First-principles data

GFN1-xTB (tight binding) gives trigonal Sn₃CSi₁₂ (P3m1, no. 156) a ΔE_mix vs. P3m1 SnSi₃ and P3m1 CSi₃ of -43.45 meV atom⁻¹.